First-principles data

crystal	symmetry	theory	remark	enthalpy of mixing ΔH_mix with respect to pure Fd-3m tin and Fd-3m carbon [meV atom⁻¹]
SnC7	P-43m	r2SCAN+rVV10	doubtful: it includes the strain energy of another functional's geometry	1338